Computed values

With r²SCAN with semicore states, we obtain for an O atom (bonded to 3 In and 1 Zn at 1.99 to 2.29 Å) in non-crystalline In-Zn oxide of metal composition In:Zn = 2:1 (defect-free, quenched sample 8) (remark: such values missed their lab check; a learned potential made the glass) a C_Q (e²qQ/h) of ¹⁷O of -1.95 MHz.
With LAK on r²SCAN geometries, we obtain for an O atom (bonded to 2 Ga and 1 Zn at 1.84 to 2.08 Å) in In-Ga-Zn oxide (amorphous, 1:4:1 metal atomic ratio) (defect-free, quenched sample 4) (remark: such values missed their lab check; a learned potential made the glass) a C_Q (e²qQ/h) of ¹⁷O of 4.92 MHz.
With HSE06 on r²SCAN geometries, we obtain for an O atom (bonded to 2 Ga and 1 Zn; 2.91 Å from the defect) at an O vacancy (charge +2; the missing O was bonded to 2 Ga and 1 Zn; nearest metals Zn at 2.2 Å, Ga at 2.4 Å, Ga at 2.9 Å, Zn at 3.3 Å and Ga at 3.3 Å) in non-crystalline Ga-Zn oxide of metal composition Ga:Zn = 5:1 (remark: such values missed their lab check; a learned potential made the glass; includes a lasting rearrangement of the glass) a C_Q (e²qQ/h) of ¹⁷O of 5.76 MHz.
Calculations on an O atom (bonded to 1 Ga and 2 Zn; 2.75 Å from the defect) at interstitial H (charge -1; as H on metal; nearest metals Ga at 1.6 Å, Ga at 2.7 Å, Zn at 3.0 Å, Zn at 3.0 Å and Ga at 3.1 Å) in amorphous Ga-Zn oxide (Ga:Zn = 2:1) with r2SCAN meta-GGA (remark: such values missed their lab check; a learned potential made the glass; usually not the lowest form at this charge) yield a C_Q (e²qQ/h) of ¹⁷O of 5.21 MHz and a quadrupole asymmetry parameter η of 0.08.
With HSE06 on r²SCAN geometries, we obtain for an O atom (bonded to 1 Ga and 3 Zn; 2.48 Å from the defect) at an O vacancy (charge 0; the missing O was bonded to 1 Ga and 2 Zn; nearest metals Zn at 1.3 Å, Ga at 1.6 Å, Zn at 2.2 Å, Zn at 3.4 Å and Ga at 3.4 Å) in non-crystalline Ga-Zn oxide of metal composition Ga:Zn = 1:2 (remark: such values missed their lab check; a learned potential made the glass) a C_Q (e²qQ/h) of ¹⁷O of 2.64 MHz.
With r2SCAN meta-GGA, we obtain for an O atom (bonded to 2 Ga and 1 Zn; to 3 Ga without the defect; 2.80 Å from the defect) at an O vacancy (charge 0; the missing O was bonded to 1 In, 1 Ga and 1 Zn; nearest metals In at 1.8 Å, Ga at 2.0 Å, Zn at 2.2 Å, In at 3.3 Å and In at 3.5 Å) in In-Ga-Zn oxide (amorphous, 2:3:1 metal atomic ratio) (remark: such values missed their lab check; a learned potential made the glass; includes a lasting rearrangement of the glass) a C_Q (e²qQ/h) of ¹⁷O of 6.56 MHz and a quadrupole asymmetry parameter η of 0.20.
With LAK on r²SCAN geometries, we obtain for an O atom (bonded to 1 In, 1 Ga and 1 Zn; 2.98 Å from the defect) at interstitial H (charge -1; as H on metal; nearest metals Ga at 1.7 Å, Zn at 1.7 Å, Zn at 2.7 Å, Ga at 3.3 Å and Ga at 3.3 Å) in a-InGaZnO$_4$ (remark: such values missed their lab check; a learned potential made the glass; usually not the lowest form at this charge; includes a lasting rearrangement of the glass) a C_Q (e²qQ/h) of ¹⁷O of 4.55 MHz.
With LAK on r²SCAN geometries, we obtain for an O atom (bonded to 1 In and 2 Ga; 3.93 Å from the defect) at an O vacancy holding one H (charge -1; as H on metal; the missing O was bonded to 2 In and 1 Ga; nearest metals In at 1.9 Å, In at 1.9 Å, Ga at 1.9 Å, In at 3.3 Å and Ga at 3.5 Å) in non-crystalline In-Ga oxide of metal composition In:Ga = 1:2 (remark: such values missed their lab check; a learned potential made the glass; metals trap two of the electrons, and in HSE06 such forms are almost never as stable as charge +1) a C_Q (e²qQ/h) of ¹⁷O of 4.31 MHz.
Calculations on an O atom (bonded to 3 In and 1 Zn at 2.02 to 2.15 Å) in In-Ga-Zn oxide (amorphous, 3:1:1 metal atomic ratio) (defect-free, quenched sample 6) with r²SCAN with semicore states (remark: such values missed their lab check; a learned potential made the glass) yield a C_Q (e²qQ/h) of ¹⁷O of -1.73 MHz.
With r2SCAN meta-GGA, we obtain for an O atom (bonded to 2 Ga and 1 Zn; 3.26 Å from the defect) at an O vacancy (charge +2; the missing O was bonded to 1 In and 2 Ga; nearest metals Ga at 2.0 Å, In at 2.4 Å, Ga at 3.0 Å, Ga at 3.1 Å and Ga at 3.2 Å) in In-Ga-Zn oxide (amorphous, 1:2:1 metal atomic ratio) (remark: such values missed their lab check; a learned potential made the glass) a C_Q (e²qQ/h) of ¹⁷O of -4.74 MHz and a quadrupole asymmetry parameter η of 0.79.
Calculations on an O atom (bonded to 1 Ga and 3 Zn at 1.88 to 2.10 Å) (the lower in coupling of 2 such) in amorphous In-Ga-Zn oxide (In:Ga:Zn = 1:3:6) (defect-free, quenched sample 8) with r²SCAN with semicore states (remark: such values missed their lab check; a learned potential made the glass) yield a C_Q (e²qQ/h) of ¹⁷O of -1.89 MHz.
Calculations on an O atom (bonded to 2 In and 1 Zn; 3.38 Å from the defect) at an O vacancy (charge 0; the missing O was bonded to 2 In and 1 Zn; nearest metals In at 1.7 Å, In at 2.2 Å, Zn at 2.4 Å, In at 3.0 Å and In at 3.1 Å) in In-Ga-Zn oxide (amorphous, 2:1:3 metal atomic ratio) with HSE06 on r²SCAN geometries (remark: such values missed their lab check; a learned potential made the glass) yield a C_Q (e²qQ/h) of ¹⁷O of 5.70 MHz.
With r²SCAN with semicore states, we obtain for an O atom (bonded to 1 In and 2 Ga at 1.83 to 2.19 Å) in non-crystalline In-Ga oxide of metal composition In:Ga = 2:1 (defect-free, quenched sample 3) (remark: such values missed their lab check; a learned potential made the glass) a C_Q (e²qQ/h) of ¹⁷O of 6.21 MHz.
Calculations on an O atom (bonded to 2 In and 1 Ga; 3.27 Å from the defect) at an O vacancy (charge +2; the missing O was bonded to 3 In; nearest metals In at 2.7 Å, In at 2.7 Å, Ga at 2.8 Å, In at 2.9 Å and In at 3.2 Å) in non-crystalline In-Ga oxide of metal composition In:Ga = 1:1 with LAK on r²SCAN geometries (remark: such values missed their lab check; a learned potential made the glass) yield a C_Q (e²qQ/h) of ¹⁷O of 5.03 MHz.
With LAK on r²SCAN geometries, we obtain for an O atom (bonded to 3 In and 1 Ga at 2.13 to 2.26 Å) in amorphous In-Ga-Zn oxide (In:Ga:Zn = 3:2:1) (defect-free, quenched sample 3) (remark: such values missed their lab check; a learned potential made the glass) a C_Q (e²qQ/h) of ¹⁷O of 2.38 MHz.
With r2SCAN meta-GGA, we obtain for an O atom (bonded to 3 In and 1 Zn; 2.00 Å from the defect) at an O vacancy (charge +2; the missing O was bonded to 1 In and 3 Zn; nearest metals In at 1.9 Å, Zn at 2.2 Å, Zn at 2.6 Å, Zn at 3.0 Å and Zn at 3.3 Å) in non-crystalline In-Zn oxide of metal composition In:Zn = 1:1 (remark: such values missed their lab check; a learned potential made the glass; includes a lasting rearrangement of the glass) a C_Q (e²qQ/h) of ¹⁷O of -3.54 MHz and a quadrupole asymmetry parameter η of 0.46.
With r2SCAN meta-GGA, we obtain for an O atom (neighbours In at 2.20 Å (which has 4 O), In at 2.23 Å (6 O), In at 2.32 Å (5 O), In at 2.42 Å (5 O); 2.43 Å from the defect) at an O vacancy holding one H (charge +1; as H on metal; the missing O was bonded to 3 In; nearest metals In at 2.1 Å, In at 2.2 Å, In at 2.3 Å, In at 3.1 Å and In at 3.2 Å) in amorphous In2O3 (remark: such values missed their lab check; a learned potential made the glass; the sign means little, as η is near 1) a C_Q (e²qQ/h) of ¹⁷O of 2.22 MHz and a quadrupole asymmetry parameter η of 0.90.
Calculations on an O atom (bonded to 1 Ga and 3 Zn at 1.82 to 2.13 Å) in non-crystalline Ga-Zn oxide of metal composition Ga:Zn = 1:1 (defect-free, quenched sample 5) with LAK on r²SCAN geometries (remark: such values missed their lab check; a learned potential made the glass; the sign means little, as η is near 1) yield a C_Q (e²qQ/h) of ¹⁷O of 0.97 MHz.
Calculations on an O atom (bonded to 3 Ga; 2.58 Å from the defect) at an O vacancy (charge 0; the missing O was bonded to 3 Ga; nearest metals Ga at 1.4 Å, Ga at 1.7 Å, Ga at 2.3 Å, Ga at 3.0 Å and Ga at 3.6 Å) in a-Ga$_2$O$_3$ with HSE06 on r²SCAN geometries (remark: such values missed their lab check; a learned potential made the glass) yield a C_Q (e²qQ/h) of ¹⁷O of 5.97 MHz.
Calculations on an O atom (bonded to 1 Ga and 3 Zn; 2.78 Å from the defect) at an O vacancy holding one H (charge -1; as H on metal; the missing O was bonded to 2 Ga and 2 Zn; nearest metals Zn at 1.3 Å, Ga at 1.9 Å, Ga at 2.4 Å, Zn at 2.5 Å and Zn at 2.9 Å) in In-Ga-Zn oxide (amorphous, 1:1:4 metal atomic ratio) with r2SCAN meta-GGA (remark: such values missed their lab check; a learned potential made the glass; metals trap two of the electrons, and in HSE06 such forms are almost never as stable as charge +1) yield a C_Q (e²qQ/h) of ¹⁷O of 1.98 MHz and a quadrupole asymmetry parameter η of 0.36.
Calculations on an O atom (bonded to 3 In and 1 Zn; 3.57 Å from the defect) at an O vacancy holding one H (charge +1; as H on metal; the missing O was bonded to 3 In and 1 Ga; nearest metals Ga at 1.7 Å, In at 2.4 Å, In at 2.4 Å, In at 2.8 Å and Zn at 3.5 Å) in In-Ga-Zn oxide (amorphous, 5:1:6 metal atomic ratio) with r2SCAN meta-GGA (remark: such values missed their lab check; a learned potential made the glass; the sign means little, as η is near 1) yield a C_Q (e²qQ/h) of ¹⁷O of -2.39 MHz and a quadrupole asymmetry parameter η of 0.95.
With LAK on r²SCAN geometries, we obtain for an O atom (bonded to 2 In and 2 Zn; 3.58 Å from the defect) at interstitial H (charge -1; as a hydroxyl; nearest metals Zn at 2.7 Å, In at 2.7 Å, Zn at 2.8 Å, Zn at 3.1 Å and Zn at 3.1 Å) in non-crystalline In-Zn oxide of metal composition In:Zn = 1:2 (remark: such values missed their lab check; a learned potential made the glass; it may ionize in a larger cell; metals trap two of the electrons, and in HSE06 such forms are almost never as stable as charge +1; includes a lasting rearrangement of the glass) a C_Q (e²qQ/h) of ¹⁷O of 3.22 MHz.
Calculations on an O atom (bonded to 4 In; 2.99 Å from the defect) (the lower in coupling of 2 such) at an O vacancy with one H 2.8 Å away (charge -1; as H on metal; the missing O was bonded to 2 In and 1 Zn; the metals nearest to the vacant site are In at 1.8 Å, Zn at 1.9 Å, In at 2.5 Å, Zn at 2.7 Å and In at 3.6 Å) in non-crystalline In-Zn oxide of metal composition In:Zn = 5:1 with r2SCAN meta-GGA (remark: such values missed their lab check; a learned potential made the glass; it may ionize in a larger cell; metals trap two of the electrons, and in HSE06 such forms are almost never as stable as charge +1) yield a C_Q (e²qQ/h) of ¹⁷O of -1.81 MHz and a quadrupole asymmetry parameter η of 0.77.
Calculations on an O atom (bonded to 2 In and 1 Zn; 2.89 Å from the defect) at an O vacancy holding one H (charge +1; as H on metal; the missing O was bonded to 3 In and 1 Zn; nearest metals Zn at 1.9 Å, In at 2.1 Å, In at 2.2 Å, In at 2.8 Å and Zn at 3.0 Å) in In-Ga-Zn oxide (amorphous, 5:1:3 metal atomic ratio) with HSE06 on r²SCAN geometries (remark: such values missed their lab check; a learned potential made the glass) yield a C_Q (e²qQ/h) of ¹⁷O of 5.02 MHz.